Calculations on the (11-20) surface of MgSnO3 (R3c) (against: InP) with HSE06, as a correction to r²SCAN yield a HSE06 depth of the valence band maximum below the vacuum level of 9.04 eV and a HSE06 electron affinity of 4.89 eV.
With r²SCAN, we obtain for a neutral Hf vacancy in Hf5Rh2In4 (Pbam) (Hf-rich) a formation energy of 1.2 eV.
Calculations on Si2Te (Pmmn) with r²SCAN yield a cell volume per atom of 26 Å3/atom.
With G₀W₀@r²SCAN (with r²SCAN's spin-orbit coupling added), we obtain for Ca2Sb2S5 (P21/c, no. 14) a computed minimum direct band gap (G0W0+SOC) of 2.49 eV and a computed offset of the smallest direct gap above the band gap in G0W0 with SOC of 0.00 eV.